DFT results

Fr6H2BrCl3 (space group Cm) by HISS → calculated band gap 3.97 eV